Computed values

compound & space group & case & functional & remark & result & experiment \\
\hline
SiSe₂ & #14 & - & HSE06+D3(BJ) & - & computed smallest valence-to-conduction band gap at the same k-point 3.295 eV & - \\
BaSrSn2F12 & R-3m & - & DFT (PBEsol) & - & computed smallest valence-to-conduction band gap at the same k-point 4.941 eV & - \\
SiC & #156 & - & GW (G0W0 from HSE06) & - & computed smallest valence-to-conduction band gap at the same k-point 3.816 eV & SiC (3C, F-43m): smallest direct gap 6.0 eV (298 K) \\
BeCdPb₂Se₄ & #156 & - & HSE06 hybrid DFT & - & computed smallest valence-to-conduction band gap at the same k-point 1.558 eV; directional harmonic mean hole mass ⟨1/mh*⟩⁻¹ 0.762 mₑ & - \\
K2TlPO4 & Imm2 & +0.75% biaxial strain in the (001) plane & HSE06 hybrid DFT & - & computed smallest valence-to-conduction band gap at the same k-point 5.069 eV; directional harmonic mean hole mass ⟨1/mh*⟩⁻¹ 1.215 mₑ; strain energy Es 0.245 meV atom⁻¹; average in-plane stress (σxx + σyy)/2 (tensile > 0) 0.514 GPa & - \\
AuBr3 & P21/c & - & DFT-LDA & - & computed smallest valence-to-conduction band gap at the same k-point 0.579 eV & - \\
B1 CdO & - & +2% biaxial strain in the (001) plane & HSE06 hybrid DFT & doubtful & computed smallest valence-to-conduction band gap at the same k-point 2.109 eV & unstrained CdO (Fm-3m): smallest direct gap 2.28 eV \\
Cu₂UP₂O₁₀ & #12 & - & HSE06 hybrid DFT & - & computed smallest valence-to-conduction band gap at the same k-point 3.854 eV; directional harmonic mean hole mass ⟨1/mh*⟩⁻¹ 1.773 mₑ; maximum atom-resolved spin moment 0.785 μB & - \\
SbSeBr & P63mc & - & QSGW & - & computed smallest valence-to-conduction band gap at the same k-point 1.896 eV & - \\
SiTe & #5 & - & HISS & - & computed smallest valence-to-conduction band gap at the same k-point 1.327 eV & - \\
Ag₂SiO₃ & #19 & -0.8% uniaxial strain along [010] & HSE06 hybrid DFT & - & computed smallest valence-to-conduction band gap at the same k-point 2.011 eV & - \\
MgCa₅Te₅S & #8 & -0.75% biaxial strain in the (100) plane & HSE06 hybrid DFT & - & computed smallest valence-to-conduction band gap at the same k-point 2.909 eV; directional harmonic mean hole mass ⟨1/mh*⟩⁻¹ 0.400 mₑ; strain energy Es 0.882 meV atom⁻¹; average in-plane stress (σxx + σyy)/2 (tensile > 0) -0.594 GPa & - \\
In₄S₂Se₃Te & #6 & - & Hartree-Fock & - & computed smallest valence-to-conduction band gap at the same k-point 6.189 eV & - \\
GaBr₂ & #12 & at 6 GPa & LDA (VWN) & - & computed smallest valence-to-conduction band gap at the same k-point 2.223 eV & - \\
AlAgSe₂O₈ & #12 & at 4 GPa & sX-LDA & - & computed smallest valence-to-conduction band gap at the same k-point 4.573 eV & - \\
ZnHg₂PbTe₄ & #160 & - & HSE06 hybrid DFT & - & computed smallest valence-to-conduction band gap at the same k-point 0.841 eV & - \\